First-principles data

LDA gives a neutral vacant Na site in potassium sodium titanium oxide KNaTiO3 in C2/c (36 atoms per supercell, pure elements as reference) (remark: doubtful: it includes the strain energy of another functional's geometry) a formation energy of 4.5 eV.